DFT results

According to HSE06 on r2SCAN+rVV10 geometries, a T-phase (P42/nmc) HfO2 (001) film with 2 layers of metal ions and vacuum on both sides (indexed on a 3.6 × 3.6 × 5.2 Å cell, with 2 H2O taken up on each face per 25 Å² cell) (remark: not checked against measurements; it may have no barrier to the lower form; only metastable) has an energy with respect to the bulk monoclinic (P21/c) phase and isolated H2O at 0 K of 268.3 meV per cation.